Calculated properties

one Co atom on free-standing pristine monolayer 1T-HfSe2; RPBE on r2SCAN+rVV10 geometries (remark: not checked against measurements; assumes that the spin changes freely); through-plane migration barrier across the sheet from the landing site 1.43 eV; energy barrier for passing through the monolayer from its lowest-energy site 1.64 eV
second transition state in the aqueous oxidation of the Si-Si bond of Si(SiH3)F2-SiH3 (a cluster model of silicon) by HO2⁻, 3 further explicit waters, etchant at 1 mol/L, multistep oxidation; at this point: Si-O forms and Si-O breaks; ωB97M-V/SMD//B3LYP-D4; Wiberg bond order (WBO) of the silicon–silicon bond to the leaving group 0.91; central Si atomic charge (IAO) 1.13 e; IAO charge on the leaving Si 0.38 e
zinc-blende ZnS(110), with one H2S for each top Zn, a third of them split into SH and H, reaction S-H* + MoO2Cl2 → S-MoO2Cl* + HCl (first ligand exchange), 1.22 nm² cell; rev-vdW-DF2//r2SCAN+rVV10 (remark: r2SCAN+rVV10 missed its lab check on barriers; the reference surface relaxed to a lower form); activation barrier relative to the adsorbed state 0.76 eV; saddle-point energy relative to the separated reactants 0.04 eV; E_a,rev (from adsorbed products) 0.54 eV; overall barrier height, largest energy difference between any state and a later, higher one, counting desorption 0.76 eV
acetic acid adsorbed on hydroxylated wurtzite ZnO(10-10), with 3.0 terminal OH, 3.0 bridging OH and 3.0 H2O per nm², associative (non-dissociative) adsorption at 0.75 nm⁻²; r2SCAN+rVV10 (remark: not checked against measurements; at best metastable, as a reacted form is lower in r2SCAN+rVV10); electronic adsorption energy ΔE_ads, exothermic negative -0.89 eV
rock-salt phase of GaN containing 6.25 at.% Zn (cation basis) with a compensating N-site vacancy fraction of 2.08%, zero pressure, one Ga45Zn3N47 SQS; r2SCAN+rVV10 (remark: not checked against measurements); lattice parameter a 4.222 angstrom
low quartz (silicon dioxide), C–C complex (CO–CO), charge +1, spin 1/2, about C1 symmetry, nucleus: Si with 3 O at 1.59 to 1.60 Å and 1 C at 1.88 Å, 3.08 Å from the atom with the most spin; DD-PBE0 on HSE06 geometries (remark: this charge is never the stable one); integrated spin magnetization in the atom's Voronoi volume 0.042 electrons
interstitial H in amorphous In-Ga oxide (In:Ga = 1:1), mean over samples; r2SCAN + transition-state theory (remark: a learned potential made the glass; the activation energy is too high, to judge by measurements); base-10 logarithm of the defect diffusivity in cm²/s at 100 °C in the +1 charge state -19.5; base-10 logarithm of the defect diffusivity in cm²/s at 200 °C in the +1 charge state -15.7; base-10 logarithm of the defect diffusivity in cm²/s at 300 °C in the +1 charge state -13.1; base-10 logarithm of the defect diffusivity in cm²/s at 400 °C in the +1 charge state -11.4
Ru(dmbd)(CO)3 adsorbed on Ru(0001) precovered with 5.0 O per nm², 1.59 nm² cell, dmbd: 2,3-dimethylbutadiene; optB88-vdW//rev-vdW-DF2 (remark: the same calculation in rev-vdW-DF2 missed its lab check on clean surfaces; a ligand is bound by another atom than usual; an adsorbed state may be short-lived); adsorption energy difference from the bare surface (positive if weaker) 0.87 eV
bare Ir(111), surface Ir atom (bonded to 9 Ir, and to Mo of the adsorbate; 0.2 Å above the adsorbate-free surface's top heavy atom) beside intact adsorbed MoF6, coverage 0.98 per nm²; r2SCAN ΔSCF on r2SCAN+rVV10 geometries (remark: its lab check passed, but had no case like this; partly dissociated, with a bond stretched by over 18%); Fermi-referenced Ir 4f7/2 XPS binding energy calibrated to a single measured peak 60.67 eV; ΔBE(Ir 4f7/2) vs. the substrate peak -0.13 eV; initial-state contribution to the Ir 4f7/2 core-level shift relative to the substrate peak -0.45 eV; final-state contribution to the Ir 4f7/2 core-level shift relative to the substrate peak 0.32 eV
substitutional F on the Ti site 1.3 Å below the Si-terminated C49-TiSi2(021) surface, axes a < c < b, F relaxes off the site; rev-vdW-DF2 (remark: the real surface would probably be partly covered by its own adatoms; a host atom moved far off its site; metastable, as the impurity lies lower away from the site); height h of F above the top atoms of the bare surface -0.63 angstrom; Δr(F) relative to the lattice site 1.58 angstrom; shortest d(F–Si) 1.67 angstrom; F Bader charge -0.90 e; Δr_max (host atoms) 1.43 angstrom
sublimation 1/2 Al2(dmap)2(Me)4(s) → AlC7H18NO(g), hypothetical molecular solid isotypic with the indium analogue, ordered approximant of a disordered crystal, P21/c, Z(primitive) = 4; r2SCAN-D4//rev-vdW-DF2 (remark: the same calculation in rev-vdW-DF2 missed its lab check on differences between like compounds); E_sub (no ZPE or thermal corrections) 120.0 kJ/mol; enthalpy of sublimation at 298 K, estimated as the static sublimation energy minus 2RT 115.0 kJ/mol
Al2O3 in the amorphous state, reaction Al-O + HF → Al-F + H-O of one molecule with one Al-O bond, one representative scissile bond (1.91 Å), attacked Al centre bound to 5 O, leaving-group O bound to 4 Al at 91°, 92° and 156° to the scissile bond; r2SCAN+rVV10 (remark: this method missed its lab check on reaction energies; a learned potential made the glass; the search is unsure in glasses with a metal; the molecule splits at another bond first; the attacked bond doesn't fully break); E(product) − E(empty glass) − E(free molecule) 0.17 eV